compound; space group; system; method; work function [eV]
TaPt2; Cmcm; (100) surface, ending in Pt over Ta; r²SCAN; 5.40
BaBi3; Pm-3m; (110) surface, ending in half a plane of Bi over BaBi; r2SCAN+rVV10; 3.78
LaPtZn3(1 0 1) slab; No. 63; Zn-terminated, with LaPtZn beneath; r²SCAN; 3.81
Pd5As(1 1 0) slab; No. 12; Pd-terminated, with Pd, As, Pd, Pd and Pd beneath; r²SCAN; 4.95
Co6GaAl5(0 0 1) slab; No. 65; GaAl2-terminated, with 3 Co beneath; r²SCAN; 3.77
Y3SiS2(0 1 1) slab; No. 71; terminated by half a plane of Y, with S, Y and Si beneath; r²SCAN; 1.85
Zr3Au2Al; Fd-3m; (110) surface, ending in Zr2Au2Al over Au; r²SCAN; 3.90
Hf5S8(2 0 -1) slab; No. 12; terminated by 4 S, with 4 Hf beneath; r²SCAN; 5.07
GdRu2Al10(1 1 0) slab; No. 63; terminated by 2 Al (out of 3 Al), with 2 Al beneath; r²SCAN; 3.94
Sc3SiS2(0 0 1) slab; No. 71; ScS-terminated, with ScSi beneath; r²SCAN; 2.72
Ca5Zn2In; I4/mcm; (001) surface, ending in CaZn2 over 2 Ca; r²SCAN; 3.06
pyrochlore Ca2Ir2O7(1 1 1) slab; -; terminated by 3 O, with O beneath; r²SCAN; 6.31
SrNi2Ge(0001) slab; No. 194; Sr-terminated, with Ni beneath; r²SCAN; 3.25
PuSn2(0 0 1) slab; No. 141; Sn-terminated, with Pu beneath; r²SCAN; 3.49
ZrCuSn2(0 0 1) slab; No. 129; terminated by 2 Sn, with Zr beneath; r²SCAN; 4.71
Y2NiCu(1 0 0) slab; No. 38; YNi-terminated, with YCu beneath; r²SCAN; 3.22